{"compound": "methylated a-SiO2 slab modeling SiOCH, bearing 2.8 Si-CH3 groups and 1.4 OH groups per nm²", "system": "reaction [C8H17O3P]H* + Ru(EtCp)2 → [C8H17O3P]Ru(EtCp)* + EtCpH (Ru(EtCp)2 = bis(ethylcyclopentadienyl)ruthenium) at a full inhibitor layer of octylphosphonic acid (bound by OctPO3H2 + OH* → PC8H18O3* + H2O; 0.7 per nm²), 1.45 nm² supercell", "method": "ωB97M-V//r²SCAN+rVV10", "remark": "not checked against measurements; an unconfirmed saddle; one patch of a glass that a learned potential made; the slab may have a lower form", "transition-state energy relative to the separated reactants [eV]": 1.54, "energy barrier with respect to the adsorbed state [eV]": 2.57}